Computed values

Compound	Space group	System	Theory	Remark	ε(0/-1) − E_VBM in the bulk [eV]
Si (silicon)	#227	Hf on an interstitial site at the 90° Lomer dislocation, Burgers vector 1/2⟨110⟩, line along ⟨110⟩, glide plane (001), core structure: 5/7 ring, one defect per 15.4 Å of line	HSE06 on r2SCAN geometries	not checked against measurements; the crystal between the cell's cores is strongly sheared	1.10